Compound & Case & Theory & Remark & Quadrupole coupling C_Q of ¹⁷O [MHz] \\
\hline
amorphous InGaZnO4 of low density (5.53 g/cm³) & O atom (bonded to 1 In and 2 Ga at 1.86 to 2.13 Å), defect-free, quenched sample 4 & LAK on r²SCAN geometries & such values missed their lab check; a learned potential made the glass & 5.86 \\